r2SCAN+rVV10 run on bare TiN(100), full inhibitor layer of 1,3-diisopropylimidazol-2-ylidene (bound by IiPr → C9H15N2* + ½ H2), 1.78 nm² cell, 1.7 molecules per nm² (remark: its electronic state is in doubt) finished: maximum opening diameter after the weakest-bound molecule is lost = 4.5 Å, van der Waals surface coverage = 0.84, D_max of the openings in the layer = 2.7 Å, average height of each molecule's highest atom above the surface = 5.4 Å
transition-state theory on rev-vdW-DF2//r2SCAN+rVV10 run on amorphous HfO2 with 6.7 OH per nm², reaction Si2H6 → SiH3* + SiH3*, 1.19 nm² cell, gas at 10 Pa (remark: this method missed its lab check on sticking probabilities; one patch of a glass that a learned potential made; other bonds change too; the product can fall back, so it assumes a further step that takes 1 s; with estimated vibrations) finished: common logarithm of the net per-site reaction rate in s⁻¹ at 150 °C, competition from other reactions ignored = -9.2, common logarithm of the net per-site reaction rate in s⁻¹ at 250 °C, competition from other reactions ignored = -10.1, common logarithm of the net per-site reaction rate in s⁻¹ at 350 °C, competition from other reactions ignored = -10.6, common logarithm of the net per-site reaction rate in s⁻¹ at 450 °C, competition from other reactions ignored = -11.0
r2SCAN+rVV10 run on amorphous SiO2 with 4.1 OH per nm², bis(ethylcyclopentadienyl)manganese adsorbed, 1.45 nm² cell (remark: includes a change of spin, on which the methods differ by about 1 eV; one patch of a glass that a learned potential made; the slab has a lower form) finished: d_min(C_molecule–H_surface) = 2.16 Å, total Bader charge of the adsorbed molecule = 0.06 e
transition-state theory on optB88-vdW//r2SCAN+rVV10 run on bare Ru(0001), bis(ethylcyclopentadienyl)ruthenium adsorbed on a full inhibitor layer of 1-hexene (bound by BuCHCH2 → C6H11* + ½ H2; 4.4 per nm²), 1.57 nm² cell (remark: not checked against measurements; with estimated vibrations) finished: Arrhenius activation energy of molecular desorption at 250 °C = 0.83 eV, log10 k_des (k_des in s⁻¹) for desorption of the intact molecule at 150 °C = 8.4, log10 k_des (k_des in s⁻¹) for desorption of the intact molecule at 250 °C = 10.3, log10 k_des (k_des in s⁻¹) for desorption of the intact molecule at 350 °C = 11.5
rev-vdW-DF2//r2SCAN+rVV10 run on bare W(110), reaction MoCl5 → MoCl5* (between the inhibitors) at a full inhibitor layer of CF3C2H4SH (bound by CF3C2H4SH → C3H4SF3* + ½ H2; 6.1 per nm²), less one molecule per cell,, 1.48 nm² cell (remark: not checked against measurements; the inhibitors move aside, over an unknown barrier; the reference layer relaxed to a lower form; the top may be a constrained point on the way into the layer) finished: TS energy relative to separated reactants = 1.35 eV, barrier height measured from the adsorbed state = 1.78 eV
optB88-vdW//r2SCAN+rVV10 run on bare Cu(111), reaction Ru(tmm)(CO)3 → Ru(tmm)(CO)2* + CO* (Ru(tmm)(CO)3 = tricarbonyl(trimethylenemethane)ruthenium) at a full inhibitor layer of HCOOH (bound by HCOOH → CHO2* + ½ H2; 6.7 per nm²), less one molecule per cell,, 1.48 nm² cell (remark: not checked against measurements; from a constrained structure, not a true saddle; the inhibitors move aside, over an unknown barrier; the top may be a constrained point on the way into the layer) finished: TS energy relative to separated reactants = 0.57 eV, barrier height measured from the adsorbed state = 1.46 eV, ETS(inhibited) − ETS(uninhibited), each at its best site = 0.61 eV
transition-state theory on optB88-vdW//r2SCAN+rVV10 run on bare cubic TaN(100), distorted, HfCl4 adsorbed on a full inhibitor layer of ethanol (bound by EtOH → C2H5O* + ½ H2; 7.8 per nm²), 1.54 nm² cell, gas at 10 Pa (remark: not checked against measurements; its electronic state is in doubt; the ideal slab's distortion is peculiar to this cell; with estimated vibrations) finished: log10 of the equilibrium site occupancy (fraction of sites) by the intact molecule at 250 °C, neglecting reactions = -8.8
transition-state theory on rev-vdW-DF2//r2SCAN+rVV10 run on amorphous Si3N4 with 4.3 NH2 and 4.3 NH per nm², bis(ethylcyclopentadienyl)ruthenium adsorbed on a full inhibitor layer of (3-aminopropyl)triethoxysilane (bound by APTES → SiC9H22NO3* + H*; 1.7 per nm²), 1.16 nm² cell, gas at 10 Pa (remark: not checked against measurements; one patch of a glass that a learned potential made; the reference layer relaxed to a lower form; the slab has a lower form; with estimated vibrations) finished: log10 of the equilibrium site occupancy (fraction of sites) by the intact molecule at 250 °C, neglecting reactions = -7.7
transition-state theory on r2SCAN+rVV10 run on Si(100) (2×1) reconstructed surface with every dimer atom capped by one Cl, reaction RuCp2 → Ru(C5H5)* + C5H5* (opening one of the surface's Si-Si bonds; RuCp2 = bis(cyclopentadienyl)ruthenium), 1.18 nm² surface unit cell, gas-phase pressure of 10 Pa (remark: this method missed its lab check on sticking probabilities; with estimated vibrations) finished: log10 of the frequency factor for reaction of the adsorbed molecule in s⁻¹ at 250 °C = 11.7, log10[k(250 °C)/s⁻¹] for the adsorbed precursor state reacting = -24.6
optB88-vdW//r2SCAN+rVV10 run on bare Mo(110), reaction MoF6 → MoF4* + F* + F* at a full inhibitor layer of butanethiol (bound by BuSH → C4H9S* + ½ H2; 5.9 per nm²), 1.54 nm² cell (remark: not checked against measurements; the inhibitors move aside, over an unknown barrier) finished: E(adsorbed products) − E(separated reactants) = -1.15 eV
transition-state theory on optB88-vdW//r2SCAN+rVV10 (no better than guessing on published processes) run on bare Cu(111) versus methylated amorphous SiO2 (a model of SiOCH), with 2.8 Si-CH3 and 1.4 OH per nm², initial uptake of (cyclopentadienyl)trimethoxohafnium with no inhibitor, precursor at 10 Pa (remark: r2SCAN+rVV10 missed its lab check on sticking probabilities; first steps on ideal surfaces, not a film's selectivity; one patch of a glass that a learned potential made; the limits are for a further step that takes 1 s or no time; the slab may have a lower form; this approach missed its lab check on selectivity) finished: log10 uptake-rate ratio, Cu(111) over SiOCH, at 150 °C (lower bound) = -5.4, log10 uptake-rate ratio, Cu(111) over SiOCH, at 350 °C (lower bound) = -6.8
r2SCAN+rVV10 run on OH-terminated wurtzite ZnO(0001) with a bridging hydroxyl density of 5.6 nm⁻², MoCl5 adsorbed on a full inhibitor layer of aniline (bound by aniline + OH* → C6H6N* + H2O; 4.9 per nm²), 1.44 nm² supercell (remark: not checked against measurements; the adsorbed precursor is ionized, so this holds only at about one per cell; the polar slab has an unscreened field) finished: energy change on adsorption of the intact molecule (negative if bound) = -0.99 eV
optB88-vdW//r2SCAN+rVV10 run on Cu₂O(100) surface bearing 5.6 bridging OH groups per nm², representing the native oxide of copper, reaction Ru(EtCp)2 → C14H17Ru* + H* (by C-H scission, and then H2O leaves to the gas; Ru(EtCp)2 = bis(ethylcyclopentadienyl)ruthenium) at a full inhibitor layer of 3-hexyne (bound by hexyne + H* → C6H11*; 2.8 per nm²), 1.43 nm² supercell (remark: not checked against measurements; from a constrained structure, not a true saddle; the highest top is that of the by-product's leaving) finished: TS energy relative to separated reactants = 1.56 eV, barrier height measured from the adsorbed state = 2.50 eV, energy of an earlier top, at which the bonds change (relative to the separated reactants) = 1.34 eV
transition-state theory on optB88-vdW//r2SCAN+rVV10 run on amorphous MoO3 with 4.1 OH per nm² (a model of molybdenum's native oxide), MoCl5 adsorbed on a full inhibitor layer of pyridine (bound by pyridine → C5H4N* + H*; 2.0 per nm²), 1.46 nm² cell (remark: not checked against measurements; its electronic state is in doubt; one patch of a glass that a learned potential made; with estimated vibrations) finished: Arrhenius activation energy of molecular desorption at 400 °C = 2.02 eV, log10 k_des (k_des in s⁻¹) for desorption of the intact molecule at 250 °C = -2.6, log10 k_des (k_des in s⁻¹) for desorption of the intact molecule at 400 °C = 1.8, log10 k_des (k_des in s⁻¹) for desorption of the intact molecule at 550 °C = 4.5
HSE06-D3(BJ)//r2SCAN+rVV10 run on Si₀.₅Ge₀.₅(100) surface in which each Si–Ge dimer has OH on Si and H on Ge, with the OH alternating between the two sides of the row, reaction MoOCl4 → MoOCl3* + Cl* (opening one of the surface's Si-Ge bonds), 1.22 nm² supercell (remark: not checked against measurements; one random arrangement of the alloy) finished: E(adsorbed products) − E(separated reactants) = -1.85 eV
transition-state theory on HSE06-D3(BJ)//r2SCAN+rVV10 run on amorphous WO₃ slab with a surface OH density of 4.1 per nm², modeling the native oxide on tungsten, reaction O-H* + MoCl5 → O-MoCl4* + HCl at a full inhibitor layer of ethanol (bound by EtOH + OH* → C2H5O* + H2O; 3.4 per nm²), less one molecule per cell,, 1.46 nm² surface unit cell, gas-phase pressure of 10 Pa (remark: not checked against measurements; a lower path may exist; from a constrained structure, not a true saddle; one patch of a glass that a learned potential made; the products lie above the transition state; with estimated vibrations) finished: log10[k(400 °C)/s⁻¹] for the adsorbed precursor state reacting = 4.1